According to r2SCAN, cubic Sr₂OsH₆ (space group Fm3̄m) has a B_0 of 54 GPa.
According to r2SCAN+U, monoclinic YTiNbO₆ (space group P2₁/c) has a net magnetization of 0.00 μ_B/atom.